First-principles data

Crystal  System  Method  Remark  Infrared intensity (per cell, field normal to the surface) [km/mol]
hydroxylated (101) face of α-cristobalite SiO2 with 4.9 OH nm⁻² present as single silanols  band of the symmetric N-C stretch of CH3 bonded to N (mixed with the torsion of OH bonded to Si; Si-O stretch of OH bonded to Si; the lower in wavenumber of 2 such; one mode per cell) at the reacting site after the step O-H* + SiMe2(NMe2)2 → O-SiMe(NMe2)2* + CH4, 1.6 nm² surface cell  r2SCAN+rVV10  not checked against measurements; the product may have lower forms  12